crystal	symmetry	system	theory	remark	Ru-Al bond length (most elongated bond) under a biaxial strain of 10% [Å]	Ru-Al bond length (most elongated bond) under a biaxial strain of 12% [Å]	Ru-Al bond length (most elongated bond) under a biaxial strain of 14% [Å]	Ru-Al bond length (most elongated bond) under a biaxial strain of 16% [Å]	Ru-Al bond length (most elongated bond) under a biaxial strain of 18% [Å]	Ru-Al bond length (most elongated bond) under a biaxial strain of 20% [Å]
RuAl	No. 221	(111) biaxial tension, equal in-plane strains, zero out-of-plane normal stress	r2SCAN	run without spin, though a magnetic state lies lower at the highest stress; past the first instability in r2SCAN	2.802	2.847	2.892	2.938	2.984	3.030